Computed values

r2SCAN+rVV10 predicts that Sn2ZnO2Cl2 (C2/m, No. 12) has a volume of 19.3 Å3/atom.